First-principles data

CuNpO4 (P21/c) by r2SCAN meta-GGA → electron DOS mass mde 2.7 m0, conduction band effective density of states Nc at 300 K 1.1e+20 cm^-3, splitting between the lowest CB and the next like-spin CB 0.38 eV, effective mass of holes 3.3 m0, mh* (DOS) 3.6 m0, effective DOS Nv (T = 300 K) 1.7e+20 cm^-3
V4P2N (Pbam) by r2SCAN meta-GGA → resistivity–mean free path product along the worst axis 19.8 ×10⁻¹⁶ Ω m²